First-principles data

When Zn incorporated on the Ni sublattice (site 3 of 4) in tetragonal Fe2Pt5Ni7 [No. 123] (with 14.3% zinc) is calculated with DFT-r2SCAN, the density of electronic states g(E) within roughly 0.4 eV on either side of the Fermi level is 0.790 states/eV per atom, the spin polarisation of the electronic states near the Fermi level is -58.30 %, the total spin magnetic moment of the cell is 12.43 μ_B and the maximum spin magnetic moment on a single atom is 3.162 μ_B.

When the (110) face of tetragonal Y4ScAu5 [No. 123] (9.9 Å thick layer) is calculated with DFT-HSE06 (remark: doubtful), the density of electronic states g(E) within roughly 0.2 eV on either side of the Fermi level is 0.783 states/eV per atom.

We ran mTASK on Hg incorporated on the Ga sublattice in tetragonal ordered Ga0.2Al0.8N [No. 87] (substituted fraction x = 1/4) and found that its total spin magnetic moment of the cell is 0.925 μ_B and its maximum spin magnetic moment on a single atom is 0.154 μ_B.

When Cu incorporated on the Ti sublattice in Heusler TiCo2Al (with 25% copper) is calculated with AM05, the density of electronic states g(E) within roughly 0.4 eV on either side of the Fermi level is 0.666 states/eV per atom, the total spin magnetic moment of the cell is 0.000 μ_B and the maximum spin magnetic moment on a single atom is 0.000 μ_B.